First-principles data

Bi2Te3-type indium(III) telluride, Sb on the In site (Sb_In), substitution level 1/14 | r²SCAN+D3(BJ) | lattice parameter along the a axis 4.271 Å